Simulation summary

H-terminated Si(100)-(2×1) (one H per dimer atom), gain peak (mostly the symmetric C-H stretch of CH3 bonded to Al) in the infrared difference spectrum (after less before, reacting groups only, field normal to the surface, 20 cm-1 line width) of the step Si-H* + AlMe3 → Si-AlMe2* + CH4, A_cell = 1.2 nm²
functional: r²SCAN+rVV10
remark: not checked against measurements; this method's intensities are noisy on Si and Ge, and weak ones by twofold or more; the product may have lower forms
infrared intensity gained (per cell, as that of one line of the same height): 5.4 km/mol